DFT results

Formula & Space group & Case & Functional & Remark & Result \\
\hline
TaC & Fm$\bar{3}$m, No. 225 & freestanding (110) thin film (t = 0.63 nm), at 300 K, for charge transport in the [001] direction in a slab of 4 atomic planes & DFT-r2SCAN & not checked against measurements & width-normalised Sharvin conductance G$_{Sh}$/W 5.27 G₀/nm; ballistic conductance per unit cross-sectional area 0.647 ×10¹⁵ S/m²; ballistic G/A as a fraction of the bulk value 0.687; electrical conductivity normalized to the bulk value for the same constant relaxation time 0.345 \\
WSi$_2$ & I4/mmm, No. 139 & freestanding (110) thin film (t = 2.95 nm), at 300 K, for charge transport in the [1$\bar{1}$0] direction in a slab of 13 atomic planes & RPBE on rescaled r2SCAN geometries & not checked against measurements & width-normalised Sharvin conductance G$_{Sh}$/W 9.84 G₀/nm; ballistic conductance per unit cross-sectional area 0.256 ×10¹⁵ S/m²; ballistic G/A as a fraction of the bulk value 1.92; electrical conductivity normalized to the bulk value for the same constant relaxation time 0.983 \\
AuAl$_2$ & Fm$\bar{3}$m, No. 225 & freestanding (100) thin film (t = 0.8 nm), 5 atomic layers, Al-terminated on both sides, T = 300 K, transport along [011] & PBEsol on rescaled r2SCAN geometries & not checked against measurements & width-normalised Sharvin conductance G$_{Sh}$/W 10.0 G₀/nm; ballistic conductance per unit cross-sectional area 0.970 ×10¹⁵ S/m²; ballistic G/A as a fraction of the bulk value 1.35; electrical conductivity normalized to the bulk value for the same constant relaxation time 0.937 \\
NbAs & I41md & free-standing 1.13 nm thick (112) film, 10 atomic layers, unlike faces with the top one Nb-terminated, with 3.2 F atoms/nm² adsorbed in an ordered layer on the top face, 300 K, current along [1-10] & RPBE on rescaled r2SCAN geometries & not checked against measurements; functionals differ widely on its moments & conductance per unit width in the ballistic limit (Fermi energy shifted by -0.2 eV) 1.90 G₀/nm; conductance per unit width in the ballistic limit (Fermi energy shifted by -0.1 eV) 2.09 G₀/nm; conductance per unit width in the ballistic limit (Fermi energy shifted by +0.1 eV) 2.69 G₀/nm; conductance per unit width in the ballistic limit (Fermi energy shifted by +0.2 eV) 2.99 G₀/nm \\
Pd$_2$Al$_3$ & P$\bar{3}$m1, No. 164 & freestanding (11$\bar{2}$0) thin film (t = 0.21 nm), 1 monolayer, 300 K, transport along [1$\bar{1}$00] & DFT-r2SCAN & not checked against measurements & conductance per unit width in the ballistic limit (Fermi energy shifted by -0.2 eV) 2.50 G₀/nm; conductance per unit width in the ballistic limit (Fermi energy shifted by -0.1 eV) 2.67 G₀/nm; conductance per unit width in the ballistic limit (Fermi energy shifted by +0.1 eV) 2.98 G₀/nm; conductance per unit width in the ballistic limit (Fermi energy shifted by +0.2 eV) 2.87 G₀/nm \\
Au & Fm$\bar{3}$m, No. 225 & freestanding (111) thin film (t = 0.71 nm), 3 atomic planes, ordered array of 6.8 H adatoms per nm² on the upper surface, at 300 K, current flow in the [10$\bar{1}$] direction & PBEsol + non-self-consistent spin-orbit coupling on rescaled r2SCAN geometries & not checked against measurements & width-normalised Sharvin conductance G$_{Sh}$/W 6.60 G₀/nm; ballistic conductance per unit cross-sectional area 0.724 ×10¹⁵ S/m²; ballistic G/A as a fraction of the bulk value 0.789; electrical conductivity normalized to the bulk value for the same constant relaxation time 0.584; ballistic conductance relative to the clean film along the same crystal direction 0.722 \\
Nb$_3$Al & Pm$\bar{3}$n, No. 223 & freestanding (111) thin film (t = 0.64 nm), 9 atomic layers, Al-terminated on both sides, T = 300 K, transport along [10$\bar{1}$] & RPBE on rescaled r2SCAN geometries & not checked against measurements & conductance per unit width in the ballistic limit (Fermi energy shifted by -0.2 eV) 3.61 G₀/nm; conductance per unit width in the ballistic limit (Fermi energy shifted by -0.1 eV) 3.37 G₀/nm; conductance per unit width in the ballistic limit (Fermi energy shifted by +0.1 eV) 2.41 G₀/nm; conductance per unit width in the ballistic limit (Fermi energy shifted by +0.2 eV) 2.38 G₀/nm \\
TaSi$_2$ & P6$_2$22, No. 180 & freestanding (0001) thin film (t = 0.66 nm), at 300 K, for charge transport in the [10$\bar{1}$0] direction in a slab of 3 atomic planes & PBEsol on rescaled r2SCAN geometries & not checked against measurements & conductance per unit width in the ballistic limit (Fermi energy shifted by -0.2 eV) 6.88 G₀/nm; conductance per unit width in the ballistic limit (Fermi energy shifted by -0.1 eV) 7.02 G₀/nm; conductance per unit width in the ballistic limit (Fermi energy shifted by +0.1 eV) 5.70 G₀/nm; conductance per unit width in the ballistic limit (Fermi energy shifted by +0.2 eV) 5.60 G₀/nm \\
HfN & Fm$\bar{3}$m, No. 225 & freestanding (100) thin film (t = 1.8 nm), at 300 K, for charge transport in the [011] direction in a slab of 8 atomic planes & PBEsol + non-self-consistent spin-orbit coupling on rescaled r2SCAN geometries & not checked against measurements & conductance per unit width in the ballistic limit (Fermi energy shifted by -0.2 eV) 22.3 G₀/nm; conductance per unit width in the ballistic limit (Fermi energy shifted by -0.1 eV) 22.3 G₀/nm; conductance per unit width in the ballistic limit (Fermi energy shifted by +0.1 eV) 22.4 G₀/nm; conductance per unit width in the ballistic limit (Fermi energy shifted by +0.2 eV) 22.9 G₀/nm \\
Al$_3$Ti & I4/mmm, No. 139 & freestanding (112) thin film (t = 1.83 nm), D0₂₂ structure, 8 atomic layers, 300 K, current along [1$\bar{1}$0] & PBEsol on rescaled r2SCAN geometries & not checked against measurements; functionals differ widely on its moments & width-normalised Sharvin conductance G$_{Sh}$/W 7.65 G₀/nm; ballistic conductance per unit cross-sectional area 0.325 ×10¹⁵ S/m²; ballistic G/A as a fraction of the bulk value 0.663; electrical conductivity normalized to the bulk value for the same constant relaxation time 0.393 \\
Pt$_2$Al$_3$ & P$\bar{3}$m1, No. 164 & freestanding (01$\bar{1}$2) thin film (t = 0.42 nm), at 300 K, for charge transport in the [01$\bar{1}$$\bar{1}$] direction in a slab of 6 atomic planes & DFT-r2SCAN & not checked against measurements & conductance per unit width in the ballistic limit (Fermi energy shifted by -0.2 eV) 2.41 G₀/nm; conductance per unit width in the ballistic limit (Fermi energy shifted by -0.1 eV) 2.47 G₀/nm; conductance per unit width in the ballistic limit (Fermi energy shifted by +0.1 eV) 2.97 G₀/nm; conductance per unit width in the ballistic limit (Fermi energy shifted by +0.2 eV) 2.63 G₀/nm \\
Os2Al3 & I4/mmm & free-standing 3.09 nm thick (101) film, 51 atomic layers, both faces Al-terminated and cut 0.59 Å above the next Al layer, 300 K, current along [010] & DFT-r2SCAN & not checked against measurements; magnetic here, unlike the bulk, perhaps spuriously; functionals differ widely on its moments & conductance per unit width in the ballistic limit (Fermi energy shifted by -0.2 eV) 26.3 G₀/nm; conductance per unit width in the ballistic limit (Fermi energy shifted by -0.1 eV) 20.7 G₀/nm; conductance per unit width in the ballistic limit (Fermi energy shifted by +0.1 eV) 18.3 G₀/nm; conductance per unit width in the ballistic limit (Fermi energy shifted by +0.2 eV) 18.0 G₀/nm \\
Al$_2$Sc & Fd$\bar{3}$m, No. 227 & freestanding (100) thin film (t = 0.69 nm), 7 atomic planes, Al termination top and bottom, 300 K, I ∥ the more conductive in-plane <110> axis & DFT-r2SCAN & not checked against measurements; the relaxation wasn't fully converged; magnetic here, unlike the bulk, perhaps spuriously; functionals differ widely on its moments & width-normalised Sharvin conductance G$_{Sh}$/W 3.30 G₀/nm; ballistic conductance per unit cross-sectional area 0.369 ×10¹⁵ S/m²; ballistic G/A as a fraction of the bulk value 0.678; electrical conductivity normalized to the bulk value for the same constant relaxation time 0.524; relative contribution of the majority spin channel to the total ballistic conductance 49 % \\
Re & P6$_3$/mmc, No. 194 & freestanding (0001) thin film (t = 2.9 nm), at 300 K, for charge transport in the [11$\bar{2}$0] direction in a slab of 13 atomic planes & RPBE on rescaled r2SCAN geometries & not checked against measurements; a lower magnetic state may have been missed & width-normalised Sharvin conductance G$_{Sh}$/W 40.8 G₀/nm; ballistic conductance per unit cross-sectional area 1.08 ×10¹⁵ S/m²; ballistic G/A as a fraction of the bulk value 0.981; electrical conductivity normalized to the bulk value for the same constant relaxation time 0.954 \\
TaP & I41md & free-standing 0.57 nm thick (001) film, 4 atomic layers, unlike faces with the top one Ta-terminated, with 9 Cl atoms/nm² adsorbed in an ordered layer on the top face, 300 K, current along the more conductive in-plane <100> axis & PBEsol + non-self-consistent spin-orbit coupling on rescaled r2SCAN geometries & not checked against measurements & width-normalised Sharvin conductance G$_{Sh}$/W 5.58 G₀/nm; ballistic conductance per unit cross-sectional area 0.763 ×10¹⁵ S/m²; ballistic G/A as a fraction of the bulk value 21.3; electrical conductivity normalized to the bulk value for the same constant relaxation time 18.5 \\
Ta$_2$N & P$\bar{3}$m1, No. 164 & freestanding (10$\bar{1}$0) thin film (t = 1.24 nm), 14 atomic planes, both surfaces truncated at the Ta plane 0.89 Å above the next Ta plane, current in the [0001] direction at 300 K & DFT-r2SCAN & not checked against measurements; magnetic here, unlike the bulk, perhaps spuriously; functionals differ widely on its moments & conductance per unit width in the ballistic limit (Fermi energy shifted by -0.2 eV) 8.96 G₀/nm; conductance per unit width in the ballistic limit (Fermi energy shifted by -0.1 eV) 9.44 G₀/nm; conductance per unit width in the ballistic limit (Fermi energy shifted by +0.1 eV) 10.6 G₀/nm; conductance per unit width in the ballistic limit (Fermi energy shifted by +0.2 eV) 11.0 G₀/nm \\
Pt & Fm$\bar{3}$m, No. 225 & freestanding (111) thin film (t = 0.68 nm), 3 atomic planes, ordered array of 7.5 F adatoms per nm² on the upper surface, at 300 K, current flow in the [10$\bar{1}$] direction & PBEsol + non-self-consistent spin-orbit coupling & not checked against measurements & conductance per unit width in the ballistic limit (Fermi energy shifted by -0.2 eV) 11.4 G₀/nm; conductance per unit width in the ballistic limit (Fermi energy shifted by -0.1 eV) 11.2 G₀/nm; conductance per unit width in the ballistic limit (Fermi energy shifted by +0.1 eV) 11.3 G₀/nm; conductance per unit width in the ballistic limit (Fermi energy shifted by +0.2 eV) 11.2 G₀/nm \\
IrAl & Pm$\bar{3}$m, No. 221 & freestanding (110) thin film (t = 5.08 nm), at 300 K, for charge transport in the [001] direction in a slab of 24 atomic planes & RPBE on rescaled r2SCAN geometries & not checked against measurements & width-normalised Sharvin conductance G$_{Sh}$/W 25.0 G₀/nm; ballistic conductance per unit cross-sectional area 0.377 ×10¹⁵ S/m²; ballistic G/A as a fraction of the bulk value 1.09; electrical conductivity normalized to the bulk value for the same constant relaxation time 0.871 \\
Ti & P63/mmc & free-standing 0.93 nm thick (0001) film, 4 atomic layers, 300 K, current along [1-100] & DFT-r2SCAN & not checked against measurements; the relaxation wasn't fully converged; magnetic here, unlike the bulk, perhaps spuriously; functionals differ widely on its moments; very sensitive to the Fermi level & conductance per unit width in the ballistic limit (Fermi energy shifted by -0.2 eV) 5.32 G₀/nm; conductance per unit width in the ballistic limit (Fermi energy shifted by -0.1 eV) 4.89 G₀/nm; conductance per unit width in the ballistic limit (Fermi energy shifted by +0.1 eV) 9.16 G₀/nm; conductance per unit width in the ballistic limit (Fermi energy shifted by +0.2 eV) 12.0 G₀/nm \\
Co & P6$_3$/mmc, No. 194 & freestanding (0001) thin film (t = 1.19 nm), 6 atomic planes, ordered array of 9.6 H adatoms per nm² on the upper surface, at 300 K, current flow in the [1$\bar{1}$00] direction & RPBE on rescaled PBEsol geometries & not checked against measurements & conductance per unit width in the ballistic limit (Fermi energy shifted by -0.2 eV) 14.9 G₀/nm; conductance per unit width in the ballistic limit (Fermi energy shifted by -0.1 eV) 15.3 G₀/nm; conductance per unit width in the ballistic limit (Fermi energy shifted by +0.1 eV) 16.7 G₀/nm; conductance per unit width in the ballistic limit (Fermi energy shifted by +0.2 eV) 17.9 G₀/nm \\
VSi$_2$ & P6$_2$22, No. 180 & freestanding (0001) thin film (t = 1.05 nm), at 300 K, for charge transport in the [11$\bar{2}$0] direction in a slab of 5 atomic planes & RPBE on rescaled r2SCAN geometries & not checked against measurements & conductance per unit width in the ballistic limit (Fermi energy shifted by -0.2 eV) 4.49 G₀/nm; conductance per unit width in the ballistic limit (Fermi energy shifted by -0.1 eV) 3.87 G₀/nm; conductance per unit width in the ballistic limit (Fermi energy shifted by +0.1 eV) 4.72 G₀/nm; conductance per unit width in the ballistic limit (Fermi energy shifted by +0.2 eV) 5.41 G₀/nm \\
NiSi & Pnma & free-standing 1.28 nm thick (100) film, 20 atomic layers, both faces Si-terminated and cut 0.87 Å above the next Ni layer, with 5.4 F atoms/nm² adsorbed in an ordered layer on the top face, 300 K, current along [001] & PBEsol on rescaled r2SCAN geometries & not checked against measurements & width-normalised Sharvin conductance G$_{Sh}$/W 5.30 G₀/nm; ballistic conductance per unit cross-sectional area 0.322 ×10¹⁵ S/m²; ballistic G/A as a fraction of the bulk value 0.630; electrical conductivity normalized to the bulk value for the same constant relaxation time 0.262; ballistic conductance relative to the clean film along the same crystal direction 0.833 \\
Rh & Fm$\bar{3}$m, No. 225 & freestanding (110) thin film (t = 1.21 nm), 9 atomic planes, ordered array of 9.8 N adatoms per nm² on the upper surface, at 300 K, current flow in the [1$\bar{1}$0] direction & DFT-r2SCAN & not checked against measurements; magnetic here, unlike the bulk, perhaps spuriously; functionals differ widely on its moments & width-normalised Sharvin conductance G$_{Sh}$/W 22.8 G₀/nm; ballistic conductance per unit cross-sectional area 1.46 ×10¹⁵ S/m²; ballistic G/A as a fraction of the bulk value 0.631; electrical conductivity normalized to the bulk value for the same constant relaxation time 0.394; relative contribution of the majority spin channel to the total ballistic conductance 52 %; ballistic conductance relative to the clean film along the same crystal direction 0.875 \\
TiSi & Pnma, No. 62 & freestanding (001) thin film (t = 1.75 nm), 28-atomic-layer slab, Si/Ti-terminated on both sides with an as-cut spacing of 1.13 Å to the next Si/Ti layer, transport along [100] at 300 K & PBEsol on rescaled r2SCAN geometries & not checked against measurements & width-normalised Sharvin conductance G$_{Sh}$/W 5.03 G₀/nm; ballistic conductance per unit cross-sectional area 0.224 ×10¹⁵ S/m²; ballistic G/A as a fraction of the bulk value 0.884; electrical conductivity normalized to the bulk value for the same constant relaxation time 0.439 \\